DFT-LDA run on MgPt2Al(110) slab (P4/mmm, no. 123), 10.2-Å-thick slab finished: electron work function = 4.69 eV
HSE run on ScPdCuSn (F-43m), (110) surface, 4.5 Å film finished: electron work function = 3.85 eV
GGA-PBEsol run on Nb2CSSe, neutral Nb-site vacancy (V_Nb) (6-fold site) in a sheet, calculated in a cell of 35 atoms (remark: doubtful) finished: electron work function = 5.17 eV
GGA-PBEsol run on Ca3IrSn3(110) slab (C2/m, no. 12), 8.4-Å-thick slab finished: electron work function = 2.52 eV
r²SCAN+SOC run on Sc5RuAu4(110) slab (P4/mmm, no. 123), 9.3-Å-thick slab finished: electron work function = 3.73 eV
GGA-PBEsol run on Cs2AgCuBr6(100) slab (I4/mmm, no. 139), 11.1-Å-thick slab finished: electron work function = 6.07 eV
r²SCAN run on Ta2WN3(11-20) slab (P-6m2, no. 187), 5.8-Å-thick slab finished: electron work function = 4.62 eV
GAM run on MgNiSn2(100) slab (Cmmm, no. 65), 4.6-Å-thick slab finished: electron work function = 3.95 eV
GGA-PBEsol run on Sn2HgS3(001) slab (I4/mmm, no. 139), 17.7-Å-thick slab finished: electron work function = 4.18 eV
rev-vdW-DF2 run on Hf2CSe MAX phase(11-20) slab, 6.8-Å-thick slab finished: electron work function = 4.05 eV
MVS run on L12 TiPd3 (Pm-3m), (311) surface, 7.0 Å film finished: electron work function = 4.34 eV
HSE run on AlB2-type chromium diboride(10-11) slab (P6/mmm, no. 191), 5.8-Å-thick slab (remark: doubtful) finished: electron work function = 4.90 eV [experiment: CrB2 (P6/mmm): work function = 3.36 eV (probably effective work function, thermionic emission)]
r²SCAN run on Ru4PdSi5 (P4/mmm), (110) surface, 8.3 Å film finished: electron work function = 4.93 eV
TASK run on AuSn(001) slab (Pnma, no. 62), 11.1-Å-thick slab finished: electron work function = 3.92 eV
r²SCAN run on TaSiC2(010) slab (Cm, no. 8), 6.5-Å-thick slab (remark: doubtful) finished: electron work function = 4.01 eV
HSE run on Mg3Y3CuSi2(10-10) slab (P-62m, no. 189), 12.4-Å-thick slab finished: electron work function = 2.97 eV
r²SCAN run on AgCu6(010) slab (Immm, no. 71), 8.7-Å-thick slab finished: electron work function = 4.42 eV
r²SCAN run on Y2RhGa3 (P63/mmc), (10-10) surface, 4.7 Å film finished: electron work function = 2.98 eV
GGA-PBEsol run on WMo, (111) film, approximately 7 Å thick, with Ta on the outermost W sites finished: electron work function = 3.81 eV
r²SCAN run on MnIr2Ni6(001) slab (P-1, no. 2), 10.8-Å-thick slab (remark: not the ground state) finished: electron work function = 4.40 eV
HSE run on Au4AgSn, (010) film, about 13 Å thick (on the ordered crystal's own axes), with Pd for the outermost Au finished: electron work function = 4.42 eV
HSE run on Hf2Ti2C3N(11-20) slab (R-3m, no. 166), 4.7-Å-thick slab finished: electron work function = 3.68 eV
r²SCAN run on NbPdGa(110) slab (I4mm, no. 107), 8.2-Å-thick slab finished: electron work function = 4.26 eV
DFT-LDA run on Ag3ZnIn8(111) slab (Pm-3m, no. 221), 7.5-Å-thick slab finished: electron work function = 4.16 eV
GGA-PBEsol run on Ti4SiBi2(101) slab (I4/mcm, no. 140), 4.4-Å-thick slab finished: electron work function = 4.29 eV
HSE06+D3(BJ) run on NbAsSe5 (P2_1/m, no. 11), sheet, 2-layer finished: electron work function = 4.84 eV
r²SCAN+SOC run on Y5ZrSb6(010) slab (C2/m, no. 12), 19.3-Å-thick slab finished: electron work function = 3.55 eV
GGA-PBEsol run on Hf4TiZn5(101) slab (P4/mmm, no. 123), 12.6-Å-thick slab finished: electron work function = 4.05 eV
r²SCAN run on Sr3In4Al2(010) slab (C2/m, no. 12), 9.7-Å-thick slab finished: electron work function = 3.64 eV
HSE run on Au8Al(101) slab (I4/mmm, no. 139), 14.4-Å-thick slab finished: electron work function = 4.87 eV
HSE run on Fe2Pd6Au(010) slab (Fmmm, no. 69), 11.4-Å-thick slab (remark: doubtful: the cells may be in different spin or electronic states, so their differences needn't come from the stated change) finished: electron work function = 4.68 eV
GGA-PBEsol run on Sr3Al2Ge2(010) slab (Immm, no. 71), 9.6-Å-thick slab finished: electron work function = 3.23 eV